crystal; case; method; remark; wave number (harmonic) [cm-1]
α-cristobalite SiO2(101) slab bearing 4.9 single silanols (≡Si-OH) per square nanometer of surface; band of the O-H stretch of hydrogen-bonded OH bonded to Si (one mode per cell) at the reacting site before the step Zn-O-H* + HfCl4 → Zn-O-HfCl3* + HCl (earlier: ZnMe2 binds at O-H and loses Me as CH4, then H2O replaces the grafted group's Me with OH, releasing CH4), 1.6 nm² cell; rev-vdW-DF2; such values missed their lab check in r2SCAN+rVV10; 2907